formula	system	theory	cell length a [Å]	unit cell dimension b [Å]	mean nearest-neighbour (NN) spacing [Å]	thickness between the outermost atoms [Å]	average distance from Te to its 5 nearest neighbors [Å]
Pb2STe	sheet	r2SCAN meta-GGA	4.419	4.649	2.800	2.966	3.170